DFT results

HSE06 predicts that Co6PtGe4 (P3m1) (+3% biaxial strain in the (0001) plane) (remark: doubtful: this method may have relaxed the cell to another structure than the given one) has a net magnetic moment μ of 0.89 μB per atom.
GGA-PBEsol predicts that Co7Ni5 (Pmm2) (+3% uniaxial strain along [001]) has a longest Ni–neighbour distance in the first coordination sphere of 2.496 angstrom and a strain averaged over the two transverse directions of -1.065 %.